Calculated properties

r2SCAN+rVV10 predicts that wurtzite Al<sub>0.75</sub>Sc<sub>0.25</sub>N co-doped with Mg (2.08% of cation sites) and Hf (2.08% of cation sites) (unstressed, one Al<sub>34</sub>Sc<sub>12</sub>HfMgN<sub>48</sub> SQS, +P to −P along the lowest unconstrained path located, 48 f.u. switched) has a saddle-point volume per cation site of 22.95 Å3, a saddle-point c/a ratio of 1.533 and a calculated E<sub>gap</sub> (at the transition state) of 3.23 eV.
r2SCAN+rVV10 predicts that polar orthorhombic (Pca21) Hf0.5Zr0.5O2 with Ba on 3.12% of the cation sites and W on 3.12% of the cation sites (stress-free, one quasi-random Hf15Zr15BaWO64 cell, uniform polarization reversal through the tetragonal structure) (remark: the tetragonal structure is no minimum here, so the path may pass by others) has a saddle-point volume per cation site of 34.33 Å3 and a calculated E<sub>gap</sub> (at the transition state) of 3.15 eV.